Computed values

crystal; space group; system; method; remark; surface energy σ [J m⁻²]
V3Cr5; P4/mmm; (110) face, 6.1-Å-thick slab; DFT-HSE06; doubtful: it includes the strain energy of another functional's geometry; 3.62